gamma-Ca2SiO4 [Pnma]; r2SCAN; maximum distance from Si to its first-shell neighbors 1.657 Å
ZrNbTa2Si4 [Pmmm], at 6 GPa; PBEsol; maximum distance from Si to its first-shell neighbors 2.989 Å; ΔV/V_0 -3.348 %
GeSiO4 [Cmmm]; PBEsol; maximum distance from Si to its first-shell neighbors 1.799 Å
ordered Si0.5Ge0.5 [No. 8], [100] axis strained uniaxially by +3%; LDA; maximum distance from Si to its first-shell neighbors 2.431 Å; avg. transverse strain ε_T -0.658 %